DFT results

At the rev-vdW-DF2 level, the CuAl2(001) surface reaction AlI3* → AlI2* + I* (θ phase, Al-terminated slab, 8.2 at./nm² of preadsorbed Cl) (1.46 nm² of surface per periodic cell) (remark: the surface itself rearranges; the layer rearranges into a higher form than its reference, and a lower one may exist) shows a Al-I distance in the transition state (breaking bond) of 3.18 Å, a magnitude of the transition state's imaginary frequency (rigid slab) of 105 cm-1, a net Bader charge on the adsorbate in the transition state of 0.19 e and a zero-point correction to the forward barrier of -0.01 eV. At the rev-vdW-DF2 level, the reaction AlI3* → AlI2* + I* on Al-terminated γ-TiAl(110) precovered with 8.8 CH3 per nm² (1.37 nm² of surface per periodic cell) (remark: the layer has a lower arrangement that the search missed; the barrier may be too high, as the path starts above the reactants' lowest state; the saddle has no imaginary mode on a rigid slab; the surface itself rearranges; the search may have missed a lower arrangement of the layer; may include a further rebuilding of the surface; the layer is metastable) shows a Al-I distance in the transition state (breaking bond) of 3.19 Å, a net Bader charge on the adsorbate in the transition state of -0.95 e and a zero-point correction to the forward barrier of -0.01 eV.